Computed values

r2SCAN predicts that CuHgSeCl [Pbam] has an ε_inf of 7.07, an ε_ion of 6.37, an optical refractive index of 2.66, a Δn of 0.337, a reflectivity below the band gap of 0.206 and an electronic dipole polarizability of 15.4 Å³ per formula unit.

HSE06 gives BaCa2Se3 [P-3m1] an ε_inf of 4.97, an optical refractive index of 2.23, a Δn of 0.019, a reflectivity below the band gap of 0.145 and an electronic dipole polarizability of 23.6 Å³ per formula unit.

r2SCAN predicts that BaGeN2 [Cmce] has an ε_inf of 5.32, an ε_ion of 11.8, an optical refractive index of 2.31, a Δn of 0.095, a reflectivity below the band gap of 0.156 and an electronic dipole polarizability of 9.35 Å³ per formula unit.

r2SCAN predicts that Ba3Lu4O9 [R3] has an ε_inf of 4.02, an ε_ion of 23.9, an optical refractive index of 2.00, a Δn of 0.036, a reflectivity below the band gap of 0.112 and an electronic dipole polarizability of 30.9 Å³ per formula unit.

HSE06 predicts that TlPbI3 [Cmcm] has an ε_inf of 5.99, an optical refractive index of 2.45, a Δn of 0.134, a reflectivity below the band gap of 0.176 and an electronic dipole polarizability of 30.3 Å³ per formula unit.

r²SCAN and r²SCAN+rVV10 predicts that P2TeSe6 [R3] has an ε_inf of 10.3, an ε_ion of 11.9, an optical refractive index of 3.21, a Δn of 0.787, a reflectivity below the band gap of 0.275 and an electronic dipole polarizability of 43.6 Å³ per formula unit.

r2SCAN predicts that LiCaN [Pnma] has an ε_inf of 5.28, an ε_ion of 6.83, an optical refractive index of 2.30, a Δn of 0.073, a reflectivity below the band gap of 0.155 and an electronic dipole polarizability of 5.95 Å³ per formula unit.

r2SCAN gives KNbO3 [Amm2] (remark: has imaginary modes) an ε_inf of 4.89, an optical refractive index of 2.21, a Δn of 0.178, a reflectivity below the band gap of 0.142, an electronic dipole polarizability of 8.78 Å³ per formula unit and an ωLO,max of 826 cm⁻¹. In experiments on KNbO3 (Amm2), the electronic permittivity is 4.69, the refractive index is 2.23 and the size of the birefringence is 0.1323 (orthorhombic, single crystal, at 1064 nm).

HSE06 gives BaRhOF4 [Pbcm] an ε_inf of 14.2, an optical refractive index of 3.77, a Δn of 4.358, a reflectivity below the band gap of 0.337 and an electronic dipole polarizability of 19.2 Å³ per formula unit.

HSE06 predicts that In2S3 [Cmc21] has an ε_inf of 5.97, an optical refractive index of 2.44, a Δn of 0.292, a reflectivity below the band gap of 0.176 and an electronic dipole polarizability of 17.7 Å³ per formula unit. Experimentally, In2S3 (I41/amd) has an electronic permittivity of 6.5. Experimentally, In2S3 (γ, P-3m1) has a refractive index of 2.84 (300 K, Sb-doped).

r2SCAN gives KPt2S3 [R-3m] an ε_inf of 7.54, an ε_ion of 3.06, an optical refractive index of 2.75, a Δn of 1.152, a reflectivity below the band gap of 0.217 and an electronic dipole polarizability of 22.8 Å³ per formula unit.

r²SCAN and r²SCAN+rVV10 gives K3BiS3 [P213] an ε_inf of 4.04, an ε_ion of 3.73, an optical refractive index of 2.01, a Δn of 0.000, a reflectivity below the band gap of 0.113 and an electronic dipole polarizability of 24.7 Å³ per formula unit.

r²SCAN and HSE06 predicts that CuAuF6 [R-3] has an ε_inf of 7.62, an ε_ion of 7.30, an optical refractive index of 2.76, a Δn of 0.170, a reflectivity below the band gap of 0.219 and an electronic dipole polarizability of 17.1 Å³ per formula unit.

HSE06 predicts that Ca2MgWN4 [Pmn21] has an ε_inf of 4.47, an optical refractive index of 2.11, a Δn of 0.054, a reflectivity below the band gap of 0.128 and an electronic dipole polarizability of 15.8 Å³ per formula unit.

HSE06 gives GdWO4Cl [C2/m] an ε_inf of 3.26, an optical refractive index of 1.81, a Δn of 0.098, a reflectivity below the band gap of 0.082 and an electronic dipole polarizability of 12.9 Å³ per formula unit.

HSE06 gives Sr3VSi2O8 [P-3m1] an ε_inf of 3.18, an optical refractive index of 1.78, a Δn of 0.029, a reflectivity below the band gap of 0.079 and an electronic dipole polarizability of 18.2 Å³ per formula unit.

HSE06 gives Ba3Bi2O6 [I4/mmm] an ε_inf of 5.30, an optical refractive index of 2.30, a Δn of 0.185, a reflectivity below the band gap of 0.156 and an electronic dipole polarizability of 29.9 Å³ per formula unit.

r²SCAN+U and HSE06 predicts that LaCoIrO6 [P312] has an ε_inf of 6.37, an ε_ion of 13.3, an optical refractive index of 2.52, a Δn of 0.370, a reflectivity below the band gap of 0.187 and an electronic dipole polarizability of 17.6 Å³ per formula unit.

HSE06 gives SrSnVF6 [P-31c] an ε_inf of 2.63, an optical refractive index of 1.62, a Δn of 0.023, a reflectivity below the band gap of 0.056 and an electronic dipole polarizability of 12.1 Å³ per formula unit.

r²SCAN and r²SCAN+rVV10 gives BiGa2Se4 [P4/nnc] an ε_inf of 7.98, an ε_ion of 8.10, an optical refractive index of 2.83, a Δn of 0.060, a reflectivity below the band gap of 0.228 and an electronic dipole polarizability of 31.5 Å³ per formula unit.

HSE06 predicts that TaMnCoAl [F-43m] has an ε_inf of 21.9, an optical refractive index of 4.68, a Δn of 0.000, a reflectivity below the band gap of 0.420 and an electronic dipole polarizability of 10.7 Å³ per formula unit.

HSE06 gives BaCrSeO6 [C2] an ε_inf of 3.86, an optical refractive index of 1.96, a Δn of 0.315, a reflectivity below the band gap of 0.106 and an electronic dipole polarizability of 14.4 Å³ per formula unit.

HSE06 gives Cs2TeOF4 [Cmcm] an ε_inf of 2.39, an optical refractive index of 1.55, a Δn of 0.044, a reflectivity below the band gap of 0.046 and an electronic dipole polarizability of 13.2 Å³ per formula unit.

r2SCAN predicts that alpha′-Ga2S3 [Cc] has an ε_inf of 5.47, an ε_ion of 3.87, an optical refractive index of 2.34, a Δn of 0.060, a reflectivity below the band gap of 0.161 and an electronic dipole polarizability of 15.7 Å³ per formula unit. Experimentally, it has a size of the birefringence of 0.0239 (β, monoclinic, single crystal). Experimentally, Ga2S3 (γ, F-43m) has an electronic permittivity of 5.8 (298 K, infrared reflectivity).

HSE06 predicts that NaVH3BP2O10 [C2/c] has an ε_inf of 2.71, an optical refractive index of 1.65, a Δn of 0.066, a reflectivity below the band gap of 0.059 and an electronic dipole polarizability of 15.2 Å³ per formula unit.

HSE06 predicts that Ba2PbB6O12 [R-3c] has an ε_inf of 2.85, an optical refractive index of 1.69, a Δn of 0.108, a reflectivity below the band gap of 0.066 and an electronic dipole polarizability of 25.6 Å³ per formula unit.

HSE06 gives V6O5F19 [Cm] an ε_inf of 2.96, an optical refractive index of 1.72, a Δn of 0.075, a reflectivity below the band gap of 0.070 and an electronic dipole polarizability of 33.6 Å³ per formula unit.

r2SCAN gives Ba3CrO6 [Cmc21] an ε_inf of 3.99, an ε_ion of 7.24, an optical refractive index of 2.00, a Δn of 0.233, a reflectivity below the band gap of 0.111 and an electronic dipole polarizability of 24.1 Å³ per formula unit.

r²SCAN+U and HSE06 predicts that CaLaMnNbO6 [Pc] has an ε_inf of 4.47, an ε_ion of 28.2, an optical refractive index of 2.11, a Δn of 0.027, a reflectivity below the band gap of 0.128 and an electronic dipole polarizability of 16.4 Å³ per formula unit.

r²SCAN and r²SCAN+rVV10 predicts that BiIn3S4 [Cc] has an ε_inf of 9.55, an ε_ion of 8.00, an optical refractive index of 3.09, a Δn of 0.063, a reflectivity below the band gap of 0.261 and an electronic dipole polarizability of 35.9 Å³ per formula unit.

HSE06 gives MgGaAlO4 [P4122] an ε_inf of 3.16, an optical refractive index of 1.78, a Δn of 0.001, a reflectivity below the band gap of 0.078 and an electronic dipole polarizability of 6.74 Å³ per formula unit.

HSE06 predicts that SrSiN2 [P21/c] has an ε_inf of 4.27, an optical refractive index of 2.07, a Δn of 0.047, a reflectivity below the band gap of 0.121 and an electronic dipole polarizability of 6.86 Å³ per formula unit.